According to RPBE//rev-vdW-DF2, the reaction NiCp2* → Ni(cyclo[CCHCHCHCH])(Cp)* + H* on Al-terminated Ni2Al3(10-11) has an activation energy from the adsorbed reactant of 1.38 eV and an apparent activation energy relative to the gas-phase reactant of 0.54 eV. According to RPBE//rev-vdW-DF2, the reaction CH2CCHCCH* → CH2CCHCC* + H* on Al-terminated NiAl(100) has an activation energy from the adsorbed reactant of 1.45 eV and an apparent activation energy relative to the gas-phase reactant of -1.90 eV. At the rev-vdW-DF2 level, the reaction Al(Cp)* → Al* + (Cp)* on Al/Cu-terminated θ-CuAl2(101) (remark: this method missed its lab check) shows an activation energy from the adsorbed reactant of 0.49 eV and an apparent activation energy relative to the gas-phase reactant of -1.14 eV. According to rev-vdW-DF2, the reaction cyclo[CH2CH2CH2CHCHCH]* → chd* + H* on Mo/Si-terminated tetragonal MoSi2(110) (chd: 1,3-cyclohexadiene) (remark: this method missed its lab check) has an activation energy from the adsorbed reactant of 0.42 eV. At the optB88-vdW//rev-vdW-DF2 level, Mo((CH3)3CN)2(NH3)* → Mo((CH3)3CN)2* + NH3* on Mo/N-terminated β-Mo2N(001) (remark: the same calculation in rev-vdW-DF2 missed its lab check; the program warned about an electronic state) shows an activation energy from the adsorbed reactant of 0.31 eV. According to r²SCAN+rVV10//rev-vdW-DF2, MoO2I2* → MoOI2* + O* on Mo(321) precovered with 12.6 NH/nm² (periodic surface cell of 1.11 square nanometres) (remark: the same calculation in rev-vdW-DF2 missed its lab check on clean surfaces' barriers; it may split as it lands; the barrier may be too high, as the path starts above the reactants' lowest state; the layer rearranges into a higher form than its reference, and a lower one may exist) has an activation energy from the adsorbed reactant of 1.09 eV. According to r²SCAN+rVV10//rev-vdW-DF2, the reaction N2O* → NO* + N* on Ir(111) precovered with 1.9 (MeCp) per nm² (1.61 nm² cell) (remark: the same calculation in rev-vdW-DF2 missed its lab check on clean surfaces' barriers; the barrier may be too high, as the path starts above the reactants' lowest state) has an activation energy from the adsorbed reactant of 0.76 eV, an activation barrier for the back reaction starting from separately adsorbed products of 1.87 eV and an apparent activation energy relative to the gas-phase reactant of -0.29 eV. At the RPBE//rev-vdW-DF2 level, the reaction (CH3)3CNH2* → CH3C(CH2)(CH3)NH2* + H* on Ru(0001) precovered with 3.1 Me-amd per nm² (1.59 nm² cell, Me-amd: N,N'-dimethylacetamidinate) (remark: the reactant is unbound in this method, so this means little) shows an activation energy from the adsorbed reactant of 3.34 eV. At the RPBE//rev-vdW-DF2 level, Ti(N(CH3)2)4* → Ti(N(CH3)2)3* + N(CH3)2* over Si-terminated C54 TiSi2(111) at 13.2 preadsorbed H per nm² (periodic surface cell of 1.82 square nanometres) (remark: the surface itself rearranges; the layer rearranges into a lower form than its reference; the layer has a lower arrangement that the search missed; counts from the reactant's rearranged layer; the top may be too high, as its layer is in a higher form than the reactant's; the search may have missed a lower arrangement of the layer; may include a further rebuilding of the surface; the reactant is unbound in this method, so this means little) shows an activation energy from the adsorbed reactant of 2.44 eV. According to r²SCAN+rVV10//rev-vdW-DF2, the reaction Ni(CH2CHCH2)(Cp)* → Ni(Cp)* + CH2CHCH2* on Ni-terminated δ-Ni2Si(100) (axes b < a < c) precovered with 7.6 H per nm² (1.05 nm² cell) (remark: the same calculation in rev-vdW-DF2 missed its lab check on clean surfaces' barriers; the layer rearranges into a higher form than its reference, and a lower one may exist; an adsorbate's ring lies on the surface, and has nearly left its metal; close to its periodic image, so may depend on the cell's size; a lower path may have been missed; only an estimate, as no saddle converged) has an activation energy from the adsorbed reactant of 0.69 eV. At the RPBE//rev-vdW-DF2 level, the dissociation of Rh(acac)3* into Rh(acac)2* and acac* on Rh(111) with 23.5 preadsorbed B atoms per nm² (1.57 nm² cell, acac: acetylacetonate) (remark: the surface itself rearranges; the layer has a lower arrangement that the search missed; the search may have missed a lower arrangement of the layer; DFT didn't follow the whole path; the reactant is unbound in this method, so this means little) shows an activation energy from the adsorbed reactant of 1.53 eV. According to r²SCAN+rVV10//rev-vdW-DF2, the elementary step Si2Cl6* → SiCl2SiCl3* + Cl* on the Cl-precovered (7.8 per nm²) Si-terminated NiSi2(111) surface (periodic surface cell of 1.15 square nanometres) (remark: the same calculation in rev-vdW-DF2 missed its lab check on clean surfaces' barriers; the surface itself rearranges; the layer rearranges into a higher form than its reference, and a lower one may exist; the saddle is mainly another motion than the bond's breaking) has an activation energy from the adsorbed reactant of 3.36 eV, an apparent activation energy relative to the gas-phase reactant of 2.97 eV and a ΔETS relative to the clean surface (gas-phase reference for both) of 2.68 eV.